TiMoS<sub>2</sub>Te<sub>2</sub> in P-6m2, neutral Te-on-Ti antisite, 24-atom cell, from the pure elements by LDA (remark: doubtful: it includes the strain energy of another functional's geometry) => formation energy 3.97 eV
SnGe in P-6m2, neutral Sn-on-Ge antisite (site 1 of 3), 36-atom cell, Ge-rich by HSE06 (remark: doubtful: it includes the strain energy of another functional's geometry) => formation energy -0.03 eV
La<sub>2</sub>YSc in Cm, neutral La vacancy (site 2 of 2), 36-atom cell, from the pure elements by r2SCAN (remark: doubtful: it includes the strain energy of another functional's geometry) => formation energy 1.22 eV
InGa<sub>5</sub>AlSb<sub>7</sub> in Cm, neutral Ga vacancy (site 3 of 5), 42-atom cell, from the pure elements by PBEsol => formation energy 2.00 eV